Calculated properties

We ran r²SCAN on r²SCAN+rVV10 geometries on a C atom (in C4F4; bonded to F and C, and to O of the surface) of reacted hexafluorobutadiene (split into C4F4 (on Hf and O) and 2 × F (on Hf)) on bare monoclinic HfO2(001) (coverage 0.95 per nm²) (remark: the surface is metastable, as it has a lower form; other products may be lower; less sure, as electrons probably drifted into a level that the hole pulls down) and found that its Bader charge of C (with the core hole, counting its charge) is 0.49 e and its adsorbate's gain of Bader electrons with the core hole (which overstates the charge transfer) is 1.05.
We ran r²SCAN on r²SCAN+rVV10 geometries on a C atom (in a molecule with no bond to the surface; bonded to H and 2 C; one of 4 alike) of intact adsorbed benzotriazole on β-Si3N4(0001) with 6.0 NH2 and 6.0 NH per nm² (coverage 0.67 per nm²) and found that its Bader charge of C (ground state) is -0.04 e, its Bader charge of C (with the core hole, counting its charge) is -1.23 e, its adsorbate's gain of Bader electrons with the core hole (which overstates the charge transfer) is 0.09 and its range of the initial-state C 1s shifts over the like atoms (highest less lowest) is 0.10 eV.
When a C atom (in a molecule with no bond to the surface; bonded to 2 H, O and C; one of 3 alike) of intact adsorbed (3-aminopropyl)triethoxysilane on α-cristobalite SiO2(101) with 2.4 OSiMe3 and 2.4 OH per nm² (coverage 0.61 per nm²) is calculated with r²SCAN on r²SCAN+rVV10 geometries (remark: one of several forms of this termination), the Bader charge of C (ground state) is 0.58 e, the Bader charge of C (with the core hole, counting its charge) is -0.55 e, the adsorbate's gain of Bader electrons with the core hole (which overstates the charge transfer) is 0.05 and the range of the initial-state C 1s shifts over the like atoms (highest less lowest) is 0.19 eV.
When a C atom (in C6H18N3Sn; bonded to 3 H and N; one of 6 alike) of reacted Sn(NMe2)4 (split into C6H18N3Sn (on Cu) and C2H6N (on Cu)) on bare Cu(100) slab (coverage 0.99 per nm²) is calculated with r²SCAN on r²SCAN+rVV10 geometries (remark: other products may be lower), the Bader charge of C (ground state) is 0.38 e, the Bader charge of C (with the core hole, counting its charge) is -0.75 e, the adsorbate's gain of Bader electrons with the core hole (which overstates the charge transfer) is 0.60 and the range of the initial-state C 1s shifts over the like atoms (highest less lowest) is 0.41 eV.
When the complex formed by an aluminum-on-silicon substitution and an oxygen-on-carbon substitution in 4H-SiC (space group P6_3mc) (4H polytype, charge -1, on the Si site with 4 C at 1.88 to 1.89 Å and the C site with 4 Si at 1.88 to 1.90 Å) is calculated with r2SCAN meta-GGA, the Bader charge of C (one atom 3.0 Å from the defect's centre) is -2.73 e, the Bader charge of Si (one atom 3.2 Å from the defect's centre) is 2.74 e, the Bader charge of C (one atom 3.5 Å from the defect's centre) is -2.75 e, the Bader charge of Si (one atom 3.5 Å from the defect's centre) is 2.75 e, the Bader charge of Si (one atom 3.6 Å from the defect's centre) is 2.72 e and the Bader charge of C (one atom 3.6 Å from the defect's centre) is -2.75 e.